compound  symmetry  case  theory  ionization potential (IP) [eV]
AuGaTe(001) slab  P2₁/c  -  r²SCAN  5.13
InGeSe₃(0001) slab  P-31m  -  r²SCAN  6.22
double perovskite Ba₂CoMoO₆(110) slab  -  -  r²SCAN  4.64
tetragonal CaTiO3  I4/mcm  (100) surface  r2SCAN+rVV10  6.61